Simulation summary

MACE-MPA-0 (machine-learned potential) run on ZrSn3O8 [P3m1, trigonal] finished: V/N = 30.6 A^3/atom
PBE+D3(BJ) run on WMoSe2S2 [P-6m2, hexagonal] finished: V/N = 18.5 A^3/atom
LDA run on Cu2Bi2AsNCl2 [R3m, rhombohedral], under an applied pressure of 1.5 GPa finished: V/N = 18.5 A^3/atom
PBE run on Tb2CoS4 [Fd-3m, cubic] finished: V/N = 23.5 A^3/atom